Compound & Space group & System & Method & Remark & Surface energy [J/m2] & experiment \\
\hline
tetragonal Mo₈Ru (110) surface & I4/mmm & film 13.2 angstroms in thickness & WC & doubtful: it includes the strain energy of another functional's geometry & 3.1 & - \\
Ba4GaO & Pmn21 & (110) surface, 12.4 Å film & DFT-LDA & doubtful: it includes the strain energy of another functional's geometry & 0.4 & - \\
InP & P42/mnm & (001) surface, 10.4 Å film & r²SCAN+D3(BJ) & - & 0.8 & InP (F-43m): surface energy = 0.86 J/m² ((110) face, fracture surface energy) \\
cubic thallium hexachloroplatinate (Tl₂PtCl₆) & Fm-3m & (111)-oriented surface, film 16.8 angstroms in thickness & PET-OMat-S (machine-learned potential) & - & 0.0 & - \\